Simulation summary

| Crystal | Space group | System | Method | Remark | Energy of formation [eV per atom] |
|---|---|---|---|---|---|
| Ba2UCuO6 | Fm-3m | - | DFT (r2SCAN) | - | -2.84 |
| ZnBe₂S₃ | Cc | - | hybrid DFT (HSE06) | - | -1.08 |
| Zr₃PbO | Cmcm | - | DFT (r2SCAN) | - | -1.28 |
| In₂SnTe | Pmn2₁ | - | AM05 | doubtful: it includes the strain energy of another functional's geometry | -0.09 |
| Ti₂Ru₂CoCuAl₂ | P4̄m2 | - | DFT (PBEsol) | - | -0.60 |
| ZnAl₂B₆ | P6/mmm | P6/mmm atomic arrangement with 42% mixed pairs | SevenNet-0 (machine-learned potential) | - | 0.06 |
| Mn₅NiCu₄ | P3m1 | - | DFT (r2SCAN) | not the ground state; doubtful | 0.13 |
| La₄PdPtN₄ | Cmmm | - | DFT (PBEsol) | - | -1.33 |
| ordered In₀.₂₅Al₀.₇₅Se | P6₃mc | - | PBEsol+D3(BJ) | - | -0.54 |
| Sc₄Ir₃ | R3̄m | - | SOGGA11 | - | -0.98 |
| Y2NOCl | P3m1 | - | SevenNet-l3i5 (machine-learned potential) | - | -2.50 |
| SnSi₅Ge₆ | C222 | - | hybrid DFT (HSE06) | doubtful: it includes the strain energy of another functional's geometry | 0.05 |
| Ti2Co3Ga | R-3m | - | DFT (PBEsol) | - | -0.40 |
| TiMoSe₄ | P2/m | - | hybrid DFT (HSE06) | doubtful: it includes the strain energy of another functional's geometry | -0.81 |
| ordered BeGe₀.₅Si₀.₅Bi₂ | I4̄ | - | DFT (PBEsol) | - | 0.28 |
| Ta2Nb3Pt | Cmmm | - | MACE-MPA-0 (machine-learned potential) | - | -0.23 |
| SnC₂N₂O₂ | P1̄ | - | LAK | doubtful: it includes the strain energy of another functional's geometry | -0.61 |
| ordered AlSe₀.₇₅S₀.₂₅ | P3m1 | - | rev-vdW-DF2 | - | -0.80 |
| MoPd₂ | Cmcm | - | N12 | - | -0.09 |
| ordered Zr₀.₅Ti₀.₅Se₂ | C2/m | - | DFT-LDA | - | -1.09 |
| Ta₂CrMn | Fm3̄m | - | SevenNet-l3i5 (machine-learned potential) | - | -0.07 |
| PtPdSi | Pnma | - | DFT (r2SCAN) | - | -0.75 |
| Na₃Ag₃As₂ | R3̄m | - | AM05 | - | -0.25 |
| NaRa₂ReO₆ | Fm3̄m | - | MS-PBEl | - | -2.17 |
| In2Al4As5Bi | P3m1 | - | PET-MAD-S 1.6 (machine-learned potential) | - | -0.38 |
| CaSeF6 | C2/m | - | DFT (PBEsol) | - | -2.54 |
| Zr4PtIn2Ga | I4/mmm | - | hybrid DFT (HSE06) | doubtful: it includes the strain energy of another functional's geometry | -0.60 |
| TiVMn₂S₈ | P1̄ | P1̄ atomic arrangement with 33% mixed pairs | r2SCAN+rVV10 | - | -1.10 |
| Mg₂CoAs₂O₈ | P1̄ | - | DFT (PBEsol) | - | -1.71 |
| Rb₂LiCrH₆ | P3̄m1 | - | MS2 | - | -0.34 |
| MoIr₃Pt₄ | I4/mmm | - | DFT (r2SCAN) | - | -0.05 |
| Pb₃HgS₄ | P4̄3m | - | SCAN | - | -0.31 |